Compound; System; Functional; Remark; E_vac(modified) − E_vac(unmodified), each relative to the potential deep in the slab [eV]
a rearranged form of bare monoclinic ZrO2(001), after replacing 11.2 O per nm² by 2 F each; 1.07 nm² cell; r2SCAN+rVV10; a rebuilt layer, which a real surface needn't reach; -0.25